{"formula": "4H-SiC", "case": "carbon vacancy next to magnesium incorporated on the silicon sublattice, at the h site of C and the k site of Si, spin moment 0 μB in charge state 0 and 1 μB in charge state -1", "xc": "DFT-r2SCAN", "remark": "such barriers missed their lab check, and real ones can be far lower", "Marcus barrier for conduction-band electron capture by the 0 charge state [eV]": 0.07, "classical thermal barrier for hole capture from the 1D configuration-coordinate model, starting charge state -1 [eV]": 1.56, "activation barrier for capture of a hole at charge -1, Marcus model [eV]": 1.18}
{"formula": "monoclinic HfO₂", "case": "interstitial tantalum, M_tot = 0 μ_B at q = +1, M_tot = 1 μ_B at q = 0", "xc": "DD-r2SCAN", "remark": "a lower electronic state was found; the carrier changes its orbital on the way; such barriers missed their lab check, and real ones can be far lower", "Marcus barrier for conduction-band electron capture by the +1 charge state [eV]": 0.03}